DFT results

CaCo₂Si₂ (space group I4/mmm) was studied in anisotropic Eliashberg theory in r2SCAN, where its anisotropic Eliashberg T_c (r2SCAN, with any spin-orbit correction) equals 0.0 K.

In₈NiY₂ (space group P4/mmm) was studied in r²SCAN, where its bulk modulus K equals 68 GPa.

AlAsGa₂Te₃(201̄) surface (space group Cm) was studied in r²SCAN, where its surface energy equals 0.4 J m-2.

Within optB86b-vdW, Ca₂In₂S₅ (space group P3̄m1) is found to have a magnetization M of 0.0 μB/atom.